SrNb(BO3)2 [P-1] / r²SCAN / depth of the other spin channel's band edge below the valence band maximum 3.49 eV / width of the fully spin-polarized energy window above the CBM 0.48 eV
Y2Zn3In3 [Pmmm] / r²SCAN / elastic modulus c$_{11}$ 112 GPa / elastic modulus c$_{12}$ 43.7 GPa / elastic modulus c$_{13}$ 43.8 GPa / elastic modulus c$_{22}$ 115 GPa / elastic modulus c$_{23}$ 47.8 GPa / elastic modulus c$_{33}$ 115 GPa
LaRh$_3$Cu$_2$ [P6/mmm, hexagonal] / r²SCAN / main component V$_{zz}$ of the EFG tensor at Cu -4.05 ×10²¹ V/m² / EFG asymmetry (Cu) 0.00 / magnitude of the Cu quadrupole coupling constant 21.6 MHz / frequency of the uppermost Cu NQR line 10.8 MHz
Cs$_3$RbW$_2$S$_8$ [P$\bar{3}$m1, trigonal] / r2SCAN + spin-orbit coupling / SOC-induced valence-band spin splitting 0.00 meV / coefficient α of the SOC-induced valence-band spin splitting 0.00 eV Å / spin splitting Δ$_{CB}$ 0.00 meV / spin-splitting coefficient α$_{CB}$ 0.00 eV Å
MgAg$_3$ [P6$_3$/mmc, hexagonal] / r²SCAN / density of states at the Fermi level 0.24 per eV per atom
FePdGa$_2$ [P4/mmm, tetragonal] / r²SCAN / shear modulus of elasticity 61.5 GPa / Young's modulus 161 GPa / ν 0.31 / density 9.33 g cm⁻³ / bulk modulus 139 GPa / elastic anisotropy index Aᵁ 0.39
Dy2CdTe4 [Fd-3m] / r2SCAN+rVV10 / ratio of bulk modulus to shear modulus 3.30 / longitudinal speed of sound 3.21 km s⁻¹ / transverse sound velocity 1.49 km s⁻¹ / Debye sound velocity v$_D$ 1.68 km s⁻¹ / Debye temp. 153 K / κ$_{min}$ 0.32 W m-1 K-1
hafnium nitride iodide [Pmmn, orthorhombic] / r2SCAN+rVV10 / cell volume per atom 24 A^3/atom
NbI$_2$Br$_2$ [Immm, orthorhombic] / HSE06 / calculated smallest direct band-gap energy E$_g$,dir 1.74 eV / bandgap calculated with spin–orbit coupling (SOC) 1.65 eV / calculated lowest direct energy gap with spin–orbit effects 1.65 eV
Ca$_6$Sb$_3$As [P2$_1$/c, monoclinic] / HSE06 / calculated energy gap 1.5 eV
CsTl$_2$CuCl$_5$ [I4/mcm, tetragonal] / HSE06 / magnitude of the largest Cu magnetic moment within atomic spheres 0.68 Bohr magnetons
TaRh$_3$Zn$_2$ [Cmmm, orthorhombic] / r²SCAN / main component V$_{zz}$ of the EFG tensor at Ta 4.75 ×10²¹ V/m² / EFG asymmetry (Ta) 0.33 / magnitude of the Ta quadrupole coupling constant 364 MHz / frequency of the uppermost Ta NQR line 77.2 MHz
K6Ti2OS6 [P21/c] / r2SCAN+rVV10 / ΔE$_{hull}$ 0.0 meV per atom / energy of cohesion 4.20 eV atom⁻¹ / density 2.12 g cm⁻³
TaCo [Pnma, orthorhombic] / r²SCAN / N(E$_F$) including spin-orbit coupling 0.31 per eV per atom / cohesive energy including spin-orbit coupling 6.22 eV atom⁻¹
Au3In2Bi2 [C2/m] / r2SCAN+rVV10 / intensity reflection coefficient at 450 nm 69 % / intensity reflection coefficient at 550 nm 73 % / intensity reflection coefficient at 633 nm 75 % / intensity reflection coefficient at 650 nm 75 %
CoSeO₄·5H₂O [#2] / r2SCAN+U+rVV10 / shear modulus of elasticity 17.2 GPa / Young's modulus 45.0 GPa / ν 0.31 / density 2.63 g cm⁻³ / bulk modulus 37.6 GPa / elastic anisotropy index Aᵁ 0.53; vs experiment: density = 2.512 g/cm³ (triclinic)